Simulation summary

TiSi in Pnma, #62, randomly distributed C interstitials, defect-to-lattice-site ratio 6.2:100
functional: GGA-PBEsol
remark: the interstitials may not be on their most stable site
typical distance from C to the nearest C: 3.73 Å
typical distance from C to the nearest Si: 1.98 Å
typical distance from C to the nearest Ti: 2.01 Å
typical distance from Si to the nearest Si: 2.37 Å
typical distance from Si to the nearest Ti: 2.53 Å
typical distance from Ti to the nearest Ti: 3.12 Å